First-principles data

Task: estimate the rev-vdW-DF2 result for the band of the Si-H stretch of SiH bonded to three Si (2 modes per cell) at the reacting site before the step BH3(g) + H* → BH2* + H2(g) (at a surface Si atom) on H-terminated Si(001)-(2×1) (in-plane cell area of 2.4 nm²).
Answer: harmonic wavenumber (intensity-weighted mean) 2081 cm-1

Task: estimate the r²SCAN+rVV10 result for a loss peak (mostly the O-H stretch of OH bonded to Si; the higher in wavenumber of 2 such) in the infrared difference spectrum (after less before, reacting groups only, field normal to the surface, 20 cm-1 line width) of the step O-H* + Si(nPr)Cl3 → O-Si(nPr)Cl2* + HCl on amorphous SiO2 with 4.1 OH per nm² (1.5 nm² cell) (remark: such values missed their lab check in r2SCAN+rVV10; one small patch, and a learned potential made the glass; the product may have lower forms).
Answer: harmonic wavenumber 3861 cm-1